Calculated properties

At the r²SCAN level, an O atom (bonded to 2 In and 1 Ga; 2.81 Å from the defect) at an O vacancy (charge +2; the missing O was bonded to 2 Ga and 1 Zn; nearest metals Zn at 2.3 Å, Ga at 2.5 Å, Ga at 2.7 Å, In at 3.3 Å and Ga at 3.8 Å) in a-InGaZnO4 at a low density of 5.24 g/cm³ (remark: such values missed their lab check; a learned potential made the glass; includes a lasting rearrangement of the glass; the sign means little, as η is near 1) shows a quadrupole coupling C_Q of ¹⁷O of 3.02 MHz and a field-gradient asymmetry η of 0.93.